Calculations on Al4Au3Pt3Ca2 (space group Cmmm) with DFT (PBEsol) yield a mean atomic volume of 18.2 Å^3/atom. Calculations on AgCuFr2O4 (space group Amm2) with DFT (PBEsol) yield a calculated bandgap of 0.89 eV. With r2SCAN meta-GGA, we obtain for Pb3S2Se (space group I4/mmm) a mean atomic volume of 27.6 Å^3/atom. With SevenNet-0+D3(BJ) (machine-learned potential), we obtain for AuNO2F6 (space group P2/m) (pressure: 2 GPa) a mean atomic volume of 13.2 Å^3/atom. With r2SCAN meta-GGA, we obtain for Sc2O2Te (space group P-3m1) a C33 of 220.8 GPa, a C44 of 78.29 GPa, a Hill-averaged Poisson ratio of 0.264, a speed of sound (longitudinal, polycrystalline) of 6.318 km s⁻¹, a polycrystalline transverse sound velocity of 3.579 km s⁻¹ and a θ_D from the mean sound velocity of 470.3 K. Calculations on SrGa2 (space group P6/mmm) (on the lattice of LaGa2) with r2SCAN meta-GGA yield a N(E) within ~0.2 eV of E_F of 0.468 states/eV per atom, a ⟨v_F⟩ of 4.994 10⁵ m/s, an orientationally averaged unscreened plasma frequency of 3.874 eV, an in-plane Drude plasma frequency of 4.175 eV, an unscreened plasma frequency along c of 3.187 eV and a direction-averaged ρλ of 19.52 10⁻¹⁶ Ω m². Calculations on SnSrSe2 (space group Cm) with GLLB-SC yield an effective mass of electrons of 0.22 m0. With r2SCAN+D3(BJ), we obtain for Au2SiTe3 (space group Cmc21) an effective mass of electrons of 0.31 m0. With HISS, we obtain for SnLa2CaN (space group P4/mmm) (remark: without LO-TO splitting) a highest optical phonon frequency at Γ of 306 cm⁻¹. Calculations on InCa2SbO6 (space group C2/m) ((100) biaxial strain, ε = +1.6%) with r2SCAN meta-GGA yield a longest O bond length in the first coordination shell of 2.447 Å and a (100) out-of-plane strain of -1.187 %. Calculations on cobalt(II) telluride (space group P63/mmc) (in the unit cell of CrTe) with r2SCAN meta-GGA yield a mean nearest-neighbour distance of 2.875 Å and a mean distance d_avg of the 8 nearest atoms from the Co site of 2.962 Å. With PET-OMat-S (machine-learned potential), we obtain for GaPt2Si (space group P4/mmm) a mean atomic volume of 15.2 Å^3/atom. With HSE06 hybrid DFT, we obtain for Cd2Nb (space group P6/mmm) a N(E) within ~0.2 eV of E_F of 0.501 states/eV per atom, a ⟨v_F⟩ of 3.423 10⁵ m/s, a G_VRH of 58.06 GPa, an E_Hill of 148.8 GPa, a C11 of 184.4 GPa and a C12 of 94.09 GPa. With DFT (PBEsol), we obtain for KNa2Au3SbP (space group R3m) a C44 of 16.98 GPa, a Hill-averaged Poisson ratio of 0.307, a speed of sound (longitudinal, polycrystalline) of 2.671 km s⁻¹, a polycrystalline transverse sound velocity of 1.410 km s⁻¹ and a θ_D from the mean sound velocity of 162.1 K. Calculations on Ir3Hf2Sc (space group P4/mmm) with HSE06 hybrid DFT yield an enthalpy of formation of -1.10 eV per atom. Calculations on YCoH6 (space group R-3m) with DFT (PBEsol) (remark: without LO-TO splitting) yield a highest optical phonon frequency at Γ of 1988 cm⁻¹.